Compound, Space group, System, Theory, "Computed direct gap Eg,dir [eV]"
NbTaO5, "Pmc21, no. 26", -1.5% biaxial strain in the (010) plane, HSE06@PBE, 4.740
SnHfSr2O6, "Fm-3m, no. 225", -, HSE06, 5.453
AlIn2P2As, "Imm2, no. 44", -, GW (G₀W₀@PBE), 1.754
Cd4SbB3O10, Cm, -3% biaxial strain in the (010) plane, PBE, 2.844
K3TeF, Pm-3m, +2.4% biaxial strain in the (001) plane, GW (G₀W₀@LDA), 3.709
InAl2Ga3N6, "P31m, no. 157", -, LAK, 2.794
MoWO6, "P4mm, no. 99", -, PBE0@PBE, 2.416
AlGaInN3, "P3m1, no. 156", -, HSE06@PBE, 1.870